DFT results

## BiAs6 (C2/m, monoclinic)
DFT-PBEsol results
mean atomic volume: 21.4 Å3/atom

## Ta3VO8 (P2/m)
CHGNet 0.3.0 (machine-learned potential) results
mean atomic volume: 12.2 Å3/atom

## CoFeB (Ima2, orthorhombic)
PET-OMat-S (machine-learned potential) results
mean atomic volume: 8.9 Å3/atom

## Ga2AlN3 (Immm, orthorhombic)
DFT-PBEsol results
mean atomic volume: 9.0 Å3/atom

## Hg4TeSSe2 (Pm, monoclinic)
DFT-PBEsol results
mean atomic volume: 29.4 Å3/atom

## AgLiH2O2 (Pm)
RPBE results
mean atomic volume: 12.7 Å3/atom

## MoNb (P4/mmm)
DFT-PBE results
mean atomic volume: 17.2 Å3/atom

## Ni3Cu3Sn2 (Pmm2, orthorhombic), +2.4% uniaxial strain along [001]
DFT-PBE results
mean atomic volume: 13.8 Å3/atom

## ordered InP0.5As0.5 (P-4m2, tetragonal), +1% biaxial strain in the (100) plane
PET-OMat-S (machine-learned potential) results
mean atomic volume: 28.4 Å3/atom

## Lu12V3In2 (I4/mmm, tetragonal)
DFT-PBE results
mean atomic volume: 25.9 Å3/atom

## CsNaGe2Br6 (Pm, monoclinic)
DFT-r2SCAN results
mean atomic volume: 35.5 Å3/atom

## Zn5SSe2Te2 (Imm2)
CHGNet 0.3.0 (machine-learned potential) results
mean atomic volume: 25.3 Å3/atom